Computed values

DFT-HSE06 predicts that RbKZnSn [P21/m] (+2.4% biaxial strain in the (001) plane) has a distance from rubidium to the furthest atom in its first coordination sphere of 4.622 Å and an out-of-plane strain ε_⊥ for the (001) orientation of -2.688 %. DFT-HSE06 gives orthorhombic CsRbLi4BiSb [Pmm2, orthorhombic] (2 GPa) a distance from rubidium to the furthest atom in its first coordination sphere of 3.964 Å and a volume change of -9.781 %. DFT-r2SCAN gives RbLi2BiBr3Cl3 [P1] (+1% biaxial strain in the (100) plane) a distance from rubidium to the furthest atom in its first coordination sphere of 3.609 Å and an out-of-plane strain ε_⊥ for the (100) orientation of -0.715 %. DFT-r2SCAN predicts that monoclinic rubidium actinium bismuth sulfide Rb2AcBiS4 [P2/m, monoclinic] (6 GPa) has a distance from rubidium to the furthest atom in its first coordination sphere of 3.244 Å and a volume change of -11.03 %. DFT-r2SCAN gives CsRbSbF5 [Amm2] (-1.6% biaxial strain in the (100) plane) a distance from rubidium to the furthest atom in its first coordination sphere of 3.535 Å and an out-of-plane strain ε_⊥ for the (100) orientation of 1.388 %. DFT-r2SCAN predicts that orthorhombic rubidium calcium chloride RbCa2Cl5 [Immm, orthorhombic] (6 GPa) has a distance from rubidium to the furthest atom in its first coordination sphere of 3.391 Å and a volume change of -14.02 %. DFT-r2SCAN predicts that Rb2NaRhI4Br2 [C2/m] (at 4 GPa) has a distance from rubidium to the furthest atom in its first coordination sphere of 3.808 Å and a volume change of -20.03 %. DFT-r2SCAN gives monoclinic RbTlPdF3Br [Pm, monoclinic] (biaxially strained by +1% in the (001) plane) a distance from rubidium to the furthest atom in its first coordination sphere of 2.932 Å and an out-of-plane strain ε_⊥ for the (001) orientation of -0.751 %.